Computed values

| formula | case | functional | remark | change in ionisation energy from the bare film (from the bulk band edge, mean of both faces) [eV] |
|---|---|---|---|---|
| isolated slab with 8 metal-atom layers built from bulk P21/c ZrO2 in the (110) orientation | 39 Å² surface cell, 3 HCl added to each of the top and bottom faces | one-shot HSE06 on r2SCAN+rVV10 orbitals and geometries | not checked against measurements; sensitive to the arrangement of H | 2.76 |
| unsupported 6-cation-layer (111) slab cleaved from ferroelectric o-HfO2 (Pca21) | polar axis along c, 1×2 cell, OH⁻ added to the positive face and H⁺ to the negative face, 2 of each per 90 Å² cell | one-shot HSE06 on r2SCAN+rVV10 orbitals and geometries | not checked against measurements; sensitive to the arrangement of H | -0.73 |
| unsupported 8-cation-layer (110) slab cleaved from ferroelectric o-Hf0.5Zr0.5O2 (Pca21) | 1 HCl adsorbed for every 37 Å² of each face, alternately stacked Hf and Zr planes, polar direction parallel to c | one-shot HSE06 on r2SCAN+rVV10 orbitals and geometries | not checked against measurements; sensitive to the arrangement of H | 1.96 |
| free-standing TiO2 in the rutile structure (P42/mnm, (100) slab, thickness = 6 cation layers) | 2 by 2 cell, each surface having taken up 8 H2O for every 54 Å² | one-shot HSE06 on r2SCAN+rVV10 orbitals and geometries | not checked against measurements; some molecules are loosely bound and turn easily; sensitive to the arrangement of H | -1.47 |